Computed values

With hybrid DFT (HSE06), we obtain for In substituting for Sb in PtSbSe (space group P213) (1 in 16) (remark: doubtful) a substitution energy E$_{sub}$ of -0.60 eV.

With DFT (r2SCAN), we obtain for a lead-on-gallium substitution (Pb$_{Ga}$) in CdGaNO (space group Pca2$_1$) (1 out of 8) a substitution energy E$_{sub}$ of 3.46 eV.

With PET-OMat-S (machine-learned potential), we obtain for an aluminum-on-boron substitution (Al$_{B}$) in Sc$_2$Rh$_4$Pt$_2$B (space group I4/mmm) (1 out of 4) a substitution energy E$_{sub}$ of 2.08 eV.

Calculations on an arsenic-on-silicon substitution (As$_{Si}$) (site 1 of 2) in SrCaAuSi$_3$ (space group Fmmm) (1 out of 12) with DFT-PBEsol yield a substitution energy E$_{sub}$ of -0.07 eV.

With PET-OMat-S (machine-learned potential), we obtain for Sn substituting for Si in LiSr2SiO4F (space group P21/m) (1 in 4) a substitution energy E$_{sub}$ of 5.90 eV.

Calculations on an iron-on-copper substitution (Fe$_{Cu}$) in NbWMoCu (space group F-43m) (1 out of 8) with DFT (r2SCAN) yield a substitution energy E$_{sub}$ of -0.67 eV.

Calculations on a niobium-on-titanium substitution (Nb$_{Ti}$) (3-fold site) in Ti$_2$WC$_2$ (space group R3m) (1 out of 14) with PET-OMat-S (machine-learned potential) yield a substitution energy E$_{sub}$ of 0.41 eV.

Calculations on Hf substituting for Na (next to 8 Na) in Na5Li3 (space group Im-3m) (1 in 20) with DFT (r2SCAN) (remark: doubtful) yield a substitution energy E$_{sub}$ of 3.53 eV.

With SG4, we obtain for a boron-on-silicon substitution (B$_{Si}$) in AgCuZnSiTe$_4$ (space group I-4) (1 out of 4) a substitution energy E$_{sub}$ of 1.09 eV.

With DFT-PBEsol, we obtain for a manganese-on-copper substitution (Mn$_{Cu}$) in ZrCuGa (space group Pnma) (1 out of 8) a substitution energy E$_{sub}$ of 0.42 eV.

Calculations on a tin-on-indium substitution (Sn$_{In}$) (12-fold site) in ScPdIn$_2$ (space group C2/m) (1 out of 16) with DFT (r2SCAN) yield a substitution energy E$_{sub}$ of 0.06 eV.

Calculations on a nitrogen-on-tellurium substitution (N$_{Te}$) in Nb$_3$Te (space group Pm-3n) (1 out of 8) with DFT (r2SCAN) yield a substitution energy E$_{sub}$ of 2.70 eV.